First-principles data

Compound & Symmetry & System & Functional & Mean density of states in a window of roughly ±0.2 eV centred on E$_{F}$ [states/eV per atom] \\
\hline
zirconium titanium nitride ZrTi$_{4}$N$_{5}$ & Immm & +2% biaxial strain in the (001) plane & WC & 0.441 \\